First-principles data

Within HSE06 ΔSCF on r²SCAN+rVV10 geometries, a surface Si atom (bonded to 3 Si, and to C of the adsorbate; 0.4 Å below the adsorbate-free surface's top heavy atom) beside intact adsorbed HCOOH on clean Si(100)-p(2×2) with buckled dimers (coverage 0.85 per nm²) (remark: at best metastable, as a reacted form is lower) is found to have a core-level Si 2p3/2 binding energy (from the vacuum level of the adsorbate-free surface, calibrated to one measured line) of 104.03 eV and a core-level Si 2p3/2 binding-energy shift (relative to the substrate's own line) of -0.26 eV.